| crystal | system | functional | remark | result |
|---|---|---|---|---|
| OH-bearing amorphous Al2O3 in reconstructed form, with OH exchanged for Br at 0.9 per nm² | recoil ejection of Br from the surface, Br bonded to 1 surface Al atom and 0.55 Å lower than the highest atom, initial velocity along the outward normal, 1.11 nm² supercell, T = 0 K | r2SCAN molecular dynamics | not checked against measurements; a learned potential made the glass | outward kinetic energy left to the Br once it has escaped (estimated after a recoil of 7.377 eV) 0.58 eV |
| p(2×2)-reconstructed Si(100) slab (initially adsorbate-free, tilted dimers) with Br added at a surface density of 3.4 nm⁻² | recoil ejection of Br from the surface, 1.18 nm² slab at 0 K, outermost Br launched along the outward normal, 1 bond to substrate Si | r2SCAN molecular dynamics | not checked against measurements | outward kinetic energy left to the Br once it has escaped (estimated after a recoil of 4.746 eV) 0.00 eV; outward kinetic energy left to the Br once it has escaped (estimated after a recoil of 5.007 eV) 0.27 eV; outward kinetic energy left to the Br once it has escaped (estimated after a recoil of 5.364 eV) 0.66 eV |